crystal, space group, case, theory, result, experiment
tetragonal intermetallic Pt2CuAu, #139, -, r2SCAN, resistivity from phonons at 300 K (in the basal plane) 10.37 μΩ cm; resistivity from phonons at 300 K (along c) 9.378 μΩ cm; electron-phonon coupling constant λ 0.358; electrons' mean free path at 300 K 11.18 nm, -
monoclinic Cd2Zr3O8 (cadmium zirconium oxide), #12, -0.8% strain applied along the [001] axis, r2SCAN, computed band gap 3.82 eV, -
GaN (gallium nitride), -, -, PBEsol, static permittivity 10.5, static permittivity = 9 (wurtzite)
CsRbGeBrCl3, Imm2, -, HSE06, highest zone-centre vibration of the computed cell 208.3 cm⁻¹, -